SnGe2C (R3m) by PBEsol -> Debye characteristic temperature from elastic data 378.6 K
AuCu4Ag intermetallic (F-43m), lattice fixed to that of AuCu4In by PBEsol -> calculated VBM–CBM gap 0.00 eV
Al4In2AsSb5 (P3m1) by HSE06 -> calculated VBM–CBM gap 0.46 eV
Cr2Sn3Ge (Amm2) by PBEsol (remark: doubtful: it relaxed to a cell whose proportions differ from the given one's by over 8%) -> bulk modulus B_0 118 GPa
L12 Ni3Cr by PBEsol -> magnetic moment 0.54 Bohr magnetons per atom
ScCdNi4 intermetallic (F-43m) by r2SCAN (remark: without LO-TO splitting) -> highest optical phonon frequency at Γ 344 cm⁻¹
MgZrAuPd intermetallic (F-43m) by MS-PBEl -> ΔE_f -0.73 eV per atom
As2Sb2SeSTe4 (P2/m) by rVV10 -> cell volume per atom 29.6 Å3/atom
Zr2As (I4/mmm), -1% uniaxial strain along [001] by PET-OMAD-S (machine-learned potential) (remark: without LO-TO splitting) -> highest optical phonon frequency at Γ 278 cm⁻¹
SrCaSn2Te4 (P2/m) by PBEsol (remark: doubtful) -> static relative permittivity 33.3
Ni2CuAl intermetallic (I4/mmm), (001) plane strained biaxially by +1%, remaining dimensions unchanged by LDA -> DOS within ~0.2 eV of E_F 0.314 states/eV per atom, mean Fermi velocity ⟨v_F⟩ 6.957 10⁵ m/s, energy relative to the unstrained structure 2.861 meV/atom, mean in-plane stress σ_∥ (positive = tensile) 4.154 GPa
ScAl4P5 (I-4) by LDA -> calculated VBM–CBM gap 1.67 eV